DFT results

Compound, Symmetry, Case, Theory, Remark, Result
orthorhombic K3F2Br, "Immm, #71", "(100) surface plane, 6.4 Å thick film", r2SCAN+SOC, doubtful: it includes the strain energy of another functional's geometry, γ_surf 0.33 J/m2
hexagonal WSi2, "P6222, #180", -, vdW-DF3-opt1, -, calculated electronic gap between occupied and empty levels 0.000 eV
tetragonal Cd4BeSe5, "I-4, #82", -, DFT (r2SCAN), -, a-axis length 9.342 Å; lattice parameter c 17.86 Å
orthorhombic BiCuS2, "Fdd2, #43", "(010) surface plane, 9.7 Å thick film", optB88-vdW, doubtful: it includes the strain energy of another functional's geometry, γ_surf 0.30 J/m2
tetragonal VNbTi, "P4/nmm, #129", "neutral v_Nb, 24 atoms/cell", hybrid DFT (HSE06), -, DOS within ~0.4 eV of EF 1.032 states/eV per atom
Hf5Zn, Cmmm, "(010) surface, 6.5 Å film", hybrid DFT (HSE06), -, calculated band-gap energy 0.00 eV
trigonal Ir2HfSc2, "P-3m1, #164", -, N12, -, DOS within ~0.4 eV of EF 0.641 states/eV per atom
trigonal HgSbAs, "P3m1, #156", "(11-20) surface plane, 4.0 Å thick film", DFT-PBEsol, -, γ_surf 0.28 J/m2
monoclinic Hf5YN6, "C2/m, #12", "neutral V_Hf (site 1 of 3), 36-atom simulation cell, with respect to the elemental phases", DFT-PBEsol, doubtful, defect formation enthalpy ΔHf 2.55 eV
L12 Fe3Ge, -, "Bi_Fe, 16.7% Bi-doped", PBEsol+DMFT, -, highest long-lived on-site d-electron moment in the paramagnetic (PM) phase 2.416 Bohr magnetons; instantaneous d-shell moment (maximum over sites) 2.635 Bohr magnetons
tetragonal PtPdGe, "P4/nmm, #129", "neutral He_i, 24-atom simulation cell, with respect to the elemental phases", SevenNet-0 (machine-learned potential), -, defect formation enthalpy ΔHf -0.16 eV
tetragonal Cu4Ni, "I4/mmm, #139", "(101) surface plane, 9.9 Å thick film", HISS, -, electron work function 4.32 eV